Calculated properties

(101) surface of α-cristobalite SiO2 with 4.9 Q³ silanols/nm², band of the bend of OH bonded to Hf (2 modes per cell) at the reacting site before the step Hf-O-H* + Ti(OMe)4 → Hf-O-Ti(OMe)3* + MeOH (earlier: HfCl4 binds at O-H and loses Cl as HCl, then H2O replaces the grafted group's Cl with OH, releasing HCl (three times)), cell area 1.6 nm² by r²SCAN+rVV10 (remark: such values missed their lab check in r2SCAN+rVV10; less sure, as it couples to atoms that were held) -> mean harmonic wavenumber weighted by IR intensity 645 cm⁻¹, harmonic frequency of the deuterated isotopologue (D replacing H) 480 cm⁻¹